First-principles data

Within r2SCAN+SOC, free holes in AlPSe4 (space group P-42c) is found to have a maximum power factor divided by relaxation time at room temperature with a Seebeck coefficient magnitude of at least 100 μV/K of 3.5 ×10¹⁰ W/(m K² s).
Sc3Fe7B2 (space group R-3m) was studied in r2SCAN+SOC, where its orbital moment μL of B for spins parallel to the c axis equals -0.001 μ_B and its orbital contribution to the B magnetic moment with spins oriented along the a axis equals -0.002 μ_B.
Pd2PtAu6 (space group C2/m) was studied in r²SCAN, where its electric field gradient Vzz at Pt equals -0.59 ×10²¹ V/m² and its asymmetry parameter of the electric field gradient at Pt equals 0.74.
TaNiTe5 (space group Cmcm) was studied in r2SCAN+SOC (remark: The undoped crystal's own electrons and holes change the coefficient by 10 μV/K or more up to 10²¹ per cm³ at 300 K, up to 10²¹ at 600 K and up to 10²¹ at 900 K, and the second set's often at heavier doping and lower temperature too. Those values, of which some even have their sign reversed, hang on the overlap, and on giving electrons and holes the same relaxation time. r2SCAN can close a real gap. HSE06 gives these bands no gap), where its Seebeck coefficient α at room temperature without doping equals -2 uV/K, its Seebeck coefficient α at 600 K without doping equals -4 uV/K and its Seebeck coefficient α at 900 K without doping equals -5 uV/K.
Within r²SCAN, the 193Ir Mössbauer spectrum of SrIr4B4 (space group P42/n) is found to have an Ir quadrupole splitting of -1.90 mm/s, an electric field gradient Vzz at Ir of -11.1 ×10²¹ V/m² and an asymmetry parameter of the electric field gradient at Ir of 0.84.
Iridium-193 Mössbauer spectra of LaIrZn3 (space group Cmcm) was studied in r²SCAN, where its Ir quadrupole splitting equals 4.12 mm/s, its electric field gradient Vzz at Ir equals 26.7 ×10²¹ V/m² and its asymmetry parameter of the electric field gradient at Ir equals 0.06.
Within HSE06+SOC, n-type carriers in Sr2MgSbAs (space group Cmc21) is found to have a maximum power factor divided by relaxation time at 900 K with a Seebeck coefficient magnitude of at least 100 μV/K of 28 ×10¹⁰ W/(m K² s).
Within r2SCAN+rVV10, ordered Hg0.75Cd0.25S (space group Pmn21) is found to have a Hg RMS displacement per axis at 0 K of 0.050 Å, a Cd RMS displacement per axis at 0 K of 0.049 Å and a S RMS displacement per axis at 0 K of 0.055 Å.
Within r²SCAN, La10Sn4O3 (space group I4/mmm) is found to have a ħω of the lowest plasmon of 8.72 eV and a width of the energy range where the principal components of Re ε differ in sign of 0.00 eV.
Cs2Pb2SeS2 (space group C2/m) was studied in HSE, where its calculated energy gap equals 1.4 eV.
Within r2SCAN+SOC, Fe6NiP4 (space group P-6m2) is found to have a magnetic anisotropy constant K of 0.21 MJ/m³ and a magnetocrystalline anisotropy (MCA) of 0.027 meV per magnetic atom.
orthorhombic BiVO4(001) deposited on tetragonal PtS(110) was studied in r2SCAN+rVV10 with HSE06 band edges (remark: this method missed its lab check), where its conduction band step from PtS to BiVO4 equals -0.05 eV.
FeNi6Au (space group P4/mmm) was studied in r2SCAN+SOC, where its orbital moment μL of Fe for spins parallel to the c axis equals 0.051 μ_B and its orbital contribution to the Fe magnetic moment with spins oriented along the a axis equals 0.050 μ_B.
Mg2Zn3SeS4 (space group I-4m2) was studied in r²SCAN, where its largest phonon DOS gap equals 9 cm-1.
Within r²SCAN, CuTe on AlGaN2(0001) is found to have an interfacial energy per unit area (γ_int) of 1.17 J m-2.
Within r2SCAN+SOC, Fe2RuGaC (space group P4/mmm) is found to have an orbital moment μL of Fe for spins parallel to the c axis of 0.050 μ_B and an orbital magnetic moment of iron with spins along [110] of 0.054 μ_B.
A Ta_W center in WOF4 (tungsten oxytetrafluoride) (space group I4) (in the growth that favours it most) was studied in r2SCAN+rVV10 with HSE06 band edges (remark: further charges may be stable), where its defect formation energy at mid-gap equals 1.98 eV.
Ba6AsN (space group C2/m) was studied in r2SCAN+rVV10, where its free-carrier plasma frequency equals 0.66 eV, its rms Fermi velocity ⟨v_F²⟩^(1/2) equals 2.28 ×10⁵ m/s, its product of resistivity and mean free path equals 271 ×10⁻¹⁶ Ω m², its lowest plasma frequency ωp equals 0.43 eV, its largest principal plasma frequency equals 0.77 eV and its resistivity scaling figure of merit ρλ for the best axis equals 209 ×10⁻¹⁶ Ω m².
Cs2NaPuCl6 (space group Fm-3m) was studied in HSE, where its calculated Eg^dir equals 3.76 eV.
LaAuGe3 (space group I4mm) was studied in r²SCAN, where its electric field gradient Vzz at Au equals -7.73 ×10²¹ V/m² and its asymmetry parameter of the electric field gradient at Au equals 0.00.
TiPtZn2 (space group P21/m) was studied in r²SCAN, where its electric field gradient Vzz at Pt equals -21.3 ×10²¹ V/m² and its asymmetry parameter of the electric field gradient at Pt equals 0.34.
Ac3AuSiS7 (space group P63) was studied in r2SCAN+rVV10, where its electric field gradient Vzz at Au equals 35.7 ×10²¹ V/m², its asymmetry parameter of the electric field gradient at Au equals 0.00, its absolute value of eQV_zz/h at the gold nucleus equals 473 MHz and its maximum gold nuclear quadrupole resonance (NQR) frequency equals 236 MHz.
Within r2SCAN+SOC, V12MnGe3 (space group Pmmm) is found to have an orbital contribution to the Mn magnetic moment with spins oriented along the a axis of 0.004 μ_B and a m_orb(Mn) for M ∥ b of 0.005 μ_B.
Hf3PdPt2Zn2Al (space group Amm2) was studied in r²SCAN, where its electric field gradient Vzz at Pt equals 38.9 ×10²¹ V/m² and its asymmetry parameter of the electric field gradient at Pt equals 0.06.
Mg3IrGa (space group Pmmn) was studied in r²SCAN, where its electric field gradient Vzz at Ir equals 10.1 ×10²¹ V/m², its asymmetry parameter of the electric field gradient at Ir equals 0.49, its absolute value of eQV_zz/h at the iridium nucleus equals 199 MHz and its maximum iridium nuclear quadrupole resonance (NQR) frequency equals 104 MHz.
Within r²SCAN, SrLaGa (space group Cmcm) is found to have an electric field gradient Vzz at Sr of 3.13 ×10²¹ V/m², an asymmetry parameter of the electric field gradient at Sr of 0.88, an absolute value of eQV_zz/h at the strontium nucleus of 23.1 MHz, a maximum strontium nuclear quadrupole resonance (NQR) frequency of 3.60 MHz, an electric field gradient Vzz at La of 8.60 ×10²¹ V/m² and an asymmetry parameter of the electric field gradient at La of 0.39.
Within r2SCAN+SOC, n-type carriers in W3MoSe4S4 (space group P3m1) (remark: The undoped crystal's own electrons and holes change the coefficient by 10 μV/K or more up to 10¹⁸ per cm³ at 900 K, and the second set's often at heavier doping and lower temperature too. Those values hang on the gap, and on giving electrons and holes the same relaxation time. r2SCAN usually makes a gap too narrow. HSE06 gives these bands a gap of 0.95 eV) is found to have a maximum power factor divided by relaxation time at 600 K with a Seebeck coefficient magnitude of at least 100 μV/K of 20 ×10¹⁰ W/(m K² s).
Gold-197 Mössbauer spectra of NbRh2Au (space group Pmmn) was studied in r²SCAN, where its Au quadrupole splitting equals 0.70 mm/s, its electric field gradient Vzz at Au equals 6.15 ×10²¹ V/m² and its asymmetry parameter of the electric field gradient at Au equals 0.67.
Al10Si2O19 (space group Pm) was studied in r²SCAN, where its conduction-band Fröhlich electron–phonon coupling constant equals 2.47, its binding energy of the electron polaron equals 233 meV and its e⁻ polaron eff. mass equals 1.4 mₑ.
Ta6MoFe5 (space group Cmmm) was studied in r2SCAN+SOC, where its orbital moment μL of Mo for spins parallel to the c axis equals -0.014 μ_B and its m_orb(Mo) for M ∥ b equals -0.011 μ_B.
Within r²SCAN, YP3O9 (yttrium metaphosphate) (space group C2221) is found to have a root mean square displacement (RMSD) of O along the crystallographic a axis at 298 K of 0.111 Å, a b-axis RMS displacement of O at 298 K of 0.107 Å and an rms vibrational amplitude of oxygen in the c direction at 298 K of 0.112 Å.
CuPdCl4 (space group P-1) was studied in r2SCAN+rVV10, where its average electron effective mass equals 12.00 mₑ.